Calculated properties

According to r2SCAN+rVV10, Mg3 Ni1 O4 [Pm$\bar{3}$m] has a highest spin moment of any atom of 1.570 μ_B.
According to r²SCAN, Nb at the W position (Nb$_\text{W}$) in Ca1 N4 Sr2 W1 [Pmn2$_{1}$] (1/4 substitution) has a cell length a of 7.698 angstrom, a b of 6.870 angstrom, a c-axis lattice parameter of 5.651 angstrom, an avg. dopant–NN distance (4 neighbors) of 1.958 angstrom and a relative change in mean atomic volume of 0.758 %.